Task: estimate the DFT (PBEsol) result for the (001) Al12Nb surface in #204 (7.6 Å slab).
Answer: average nearest-neighbour interatomic distance 2.706 Å, extent of the slab's atomic coordinates along the surface normal 6.396 Å and shortest interatomic distance 2.647 Å

Q: What does DFT (PBEsol) give for the (110) CuAu-type BiNa surface (14.4 Å slab)?
A: The average nearest-neighbour interatomic distance is 3.265 Å, the extent of the slab's atomic coordinates along the surface normal is 12.49 Å and the shortest interatomic distance is 3.165 Å.

Task: estimate the DFT (PBE) result for the (001) MnP-type nickel monosilicide surface in #62 (11.2 Å slab).
Answer: average nearest-neighbour interatomic distance 2.283 Å, extent of the slab's atomic coordinates along the surface normal 9.777 Å and shortest interatomic distance 2.254 Å

Task: estimate the DFT (PBEsol) result for the (001) FeB-type titanium monosilicide surface in #62 (7.4 Å slab).
Answer: average nearest-neighbour interatomic distance 2.441 Å, extent of the slab's atomic coordinates along the surface normal 6.567 Å and shortest interatomic distance 2.354 Å

Q: What does DFT-LDA give for a (100) slab of WTa (thickness ~11 Å, Nb replacing the outermost Ta atoms)?
A: The average nearest-neighbour interatomic distance is 2.676 Å, the thickness between the outermost atoms is 9.483 Å and the substituent–host nearest-neighbor distance in the film is 2.699 Å.

Q: What does DFT (PBEsol) give for the (010) IrWO4 surface in #65 (6.7 Å slab)?
A: The average nearest-neighbour interatomic distance is 1.964 Å, the extent of the slab's atomic coordinates along the surface normal is 6.022 Å and the shortest interatomic distance is 1.944 Å.

Task: estimate the DFT (PBEsol) result for the (10-10) Sn2PbSSe2 surface in #164 (10.9 Å slab).
Answer: average nearest-neighbour interatomic distance 2.769 Å, extent of the slab's atomic coordinates along the surface normal 9.749 Å and shortest interatomic distance 2.678 Å

Task: estimate the DFT (PBE) result for the (11-20) surface of Cs6O2ICl in P-6m2 (12.2 Å film).
Answer: average nearest-neighbour interatomic distance 3.001 Å, extent of the slab's atomic coordinates along the surface normal 11.80 Å and shortest interatomic distance 2.744 Å

Task: estimate the DFT (PBEsol) result for the (100) NiFeYSi2 surface in #119 (7.7 Å slab) (remark: doubtful).
Answer: average nearest-neighbour interatomic distance 2.372 Å, extent of the slab's atomic coordinates along the surface normal 6.061 Å and shortest interatomic distance 2.216 Å

Q: What does DFT (PBEsol) give for a (110) slab of indium phosphide (InP) (thickness ~8 Å, Sb replacing the outermost P atoms)?
A: The average nearest-neighbour interatomic distance is 2.573 Å, the thickness between the outermost atoms is 7.528 Å and the substituent–host nearest-neighbor distance in the film is 2.742 Å.

Task: estimate the DFT (PBEsol) result for the (100) Al6Ni2TaTi3 surface in #10 (6.7 Å slab).
Answer: average nearest-neighbour interatomic distance 2.544 Å, extent of the slab's atomic coordinates along the surface normal 4.977 Å and shortest interatomic distance 2.372 Å

Task: estimate the PBE+D3(BJ) result for an atomically thin sheet of InBi2SbTe6 in #8 (1L nanosheet).
Answer: average nearest-neighbour interatomic distance 3.004 Å, thickness between the outermost atoms 7.471 Å, length of lattice vector a 4.305 Å and b-axis lattice constant 7.428 Å

Task: estimate the DFT (PBEsol) result for the (010) TiHfN surface in #65 (7.5 Å slab).
Answer: average nearest-neighbour interatomic distance 2.107 Å, extent of the slab's atomic coordinates along the surface normal 6.513 Å and shortest interatomic distance 2.072 Å

Task: estimate the r2SCAN meta-GGA result for the (010) orthorhombic nickel germanide surface (6.9 Å slab).
Answer: average nearest-neighbour interatomic distance 2.317 Å, extent of the slab's atomic coordinates along the surface normal 5.184 Å and shortest interatomic distance 2.307 Å

Task: estimate the rev-vdW-DF2 result for an atomically thin sheet of ordered SnS0.75Se0.25 in #6 (2 layers thick).
Answer: average nearest-neighbour interatomic distance 2.661 Å, thickness between the outermost atoms 19.89 Å and average interlayer spacing 11.38 Å

Q: What does DFT (PBEsol) give for the (110) surface of AgSn2 in I4/mmm (11.4 Å film)?
A: The average nearest-neighbour interatomic distance is 2.888 Å, the extent of the slab's atomic coordinates along the surface normal is 9.287 Å and the shortest interatomic distance is 2.854 Å.

Q: What does DFT (PBE) give for the (10-10) SnAuY surface in #186 (4.1 Å slab)?
A: The average nearest-neighbour interatomic distance is 2.835 Å, the extent of the slab's atomic coordinates along the surface normal is 2.995 Å and the shortest interatomic distance is 2.740 Å.

Task: estimate the PBE+D3(BJ) result for an atomically thin sheet of InBiSe2Te in #160 (3 layers thick).
Answer: average nearest-neighbour interatomic distance 2.877 Å, thickness between the outermost atoms 25.74 Å and average interlayer spacing 9.487 Å

Q: What does DFT (PBEsol) give for the (100) surface of B19 TiPt in Pmma (9.1 Å film)?
A: The average nearest-neighbour interatomic distance is 2.672 Å, the extent of the slab's atomic coordinates along the surface normal is 7.255 Å and the shortest interatomic distance is 2.622 Å.

Task: estimate the DFT (PBE) result for the (10-10) TlCsI2 surface in #164 (18.0 Å slab).
Answer: average nearest-neighbour interatomic distance 3.577 Å, extent of the slab's atomic coordinates along the surface normal 15.74 Å and shortest interatomic distance 3.375 Å

Q: What does DFT (PBEsol) give for a (110) film of MgAg2La (about 10 Å thick (on the ordered crystal's own axes), with Pb for the outermost La)?
A: The average nearest-neighbour interatomic distance is 2.956 Å, the thickness between the outermost atoms is 7.329 Å and the substituent–host nearest-neighbor distance in the film is 2.921 Å.

Task: estimate the PBE+D3(BJ) result for an atomically thin sheet of BiSbSeTe2 in #12 (2 layers thick).
Answer: average nearest-neighbour interatomic distance 2.988 Å, thickness between the outermost atoms 17.07 Å and average interlayer spacing 9.914 Å

Q: What does DFT (PBEsol) give for the (11-20) Sn2AuIrZr2 surface in #160 (4.5 Å slab)?
A: The average nearest-neighbour interatomic distance is 2.624 Å, the extent of the slab's atomic coordinates along the surface normal is 2.753 Å and the shortest interatomic distance is 2.459 Å.

Task: estimate the DFT (PBEsol) result for the (110) surface of lithium metagermanate (Li2GeO3) in #36 (14.3 Å slab).
Answer: average nearest-neighbour interatomic distance 1.792 Å, extent of the slab's atomic coordinates along the surface normal 14.17 Å and shortest interatomic distance 1.688 Å

Task: estimate the DFT (PBEsol) result for the (110) surface of Hf2ZrCN2 in I4mm (6.8 Å film).
Answer: average nearest-neighbour interatomic distance 2.211 Å, extent of the slab's atomic coordinates along the surface normal 4.659 Å and shortest interatomic distance 2.128 Å

Task: estimate the DFT (PBEsol) result for the (001) Ir2SbAsS2 surface in #4 (17.7 Å slab).
Answer: average nearest-neighbour interatomic distance 2.373 Å, extent of the slab's atomic coordinates along the surface normal 16.48 Å and shortest interatomic distance 2.227 Å

Q: What does DFT (PBE) give for an atomically thin sheet of MoSnW2S6Se2?
A: The average nearest-neighbour interatomic distance is 2.459 Å, the thickness between the outermost atoms is 3.278 Å, the length of lattice vector a is 6.790 Å, the b-axis lattice constant is 11.78 Å, the mean bond length at the Mo site for 6-fold coordination is 2.471 Å and the mean bond length at the Sn site for 6-fold coordination is 2.616 Å.

Q: What does DFT (PBEsol) give for the (010) Ge2NPO surface in #9 (9.3 Å slab)?
A: The average nearest-neighbour interatomic distance is 1.896 Å, the extent of the slab's atomic coordinates along the surface normal is 8.287 Å and the shortest interatomic distance is 1.756 Å.

Q: What does r2SCAN meta-GGA give for the (11-20) Cd2CaP2 surface in #164 (8.6 Å slab)?
A: The average nearest-neighbour interatomic distance is 2.659 Å, the extent of the slab's atomic coordinates along the surface normal is 6.630 Å and the shortest interatomic distance is 2.589 Å.

Q: What does PBE+D3(BJ) give for a sheet of WMoSTe3 in Cm (2 layers)?
A: The average nearest-neighbour interatomic distance is 2.564 Å, the thickness between the outermost atoms is 10.55 Å and the average interlayer spacing is 6.777 Å.

Q: What does DFT (PBE) give for the (11-20) ordered SnSi1.5Ge0.5C2 surface in #156 (6.9 Å slab)?
A: The average nearest-neighbour interatomic distance is 1.985 Å, the extent of the slab's atomic coordinates along the surface normal is 6.765 Å and the shortest interatomic distance is 1.778 Å.

Task: estimate the DFT (PBEsol) result for the (100) surface of WMoSi4 in C2/m (15.6 Å film).
Answer: average nearest-neighbour interatomic distance 2.560 Å, extent of the slab's atomic coordinates along the surface normal 14.16 Å and shortest interatomic distance 2.512 Å